DFT results

## Si-I, (Te(Si)–In(Si)) defect complex, ground-state configuration in each charge state
DFT (r2SCAN) results
relaxation volume (charge 0): 22.8 Å³
slope of the formation energy with tensile biaxial strain in the (001) plane (charge 0): -175 meV/%
slope of the formation energy with tensile strain under uniaxial stress along [110] (charge 0, minimum over orientations): -105 meV/%
slope of the formation energy with tensile strain under uniaxial stress along [110] (charge 0, maximum over orientations): -59 meV/%

## N replacing O near the interface of an amorphous Al₂O₃ layer on amorphous In₃GaZn₂O₈, interface 1, depth 0.1 Å into a-In₃GaZn₂O₈, CN(Al) = 1, CN(Ga) = 1, CN(In) = 1
hybrid DFT (HSE06) results
remark: one site in one model; includes a wider rearrangement of the stack; not converged with the cell's size; its depth differs with its charge; this method missed its lab check
effective correlation energy U (charge +1): -0.97 eV

## a-In–Ga–Zn–O with cation ratio In:Ga:Zn = 1:3:6, Ga atom (bonded to 4 O; 3.56 Å from the defect) at interstitial H (charge -1; as H on metal; nearest metals Zn at 1.7 Å, Zn at 1.7 Å, Zn at 3.1 Å, Zn at 3.1 Å and Zn at 3.3 Å)
LAK on r²SCAN geometries results
remark: such values missed their lab check; a learned potential made the glass; usually not the lowest form at this charge
quadrupole coupling C_Q of ⁷¹Ga: 18.1 MHz

## N on Si's site near the interface of pseudomorphic Si0.75Ge0.25 on Si(001), 7.2 Å into the Si from interface 1, at a site bonded to 4 Si, Fermi level at the VBM of Si0.75Ge0.25, against N2 molecules and Si
HISS results
remark: one site in one model; not checked against measurements
formation energy (charge +1): 1.62 eV
formation energy (charge 0): 1.84 eV
formation energy (charge -1): 2.76 eV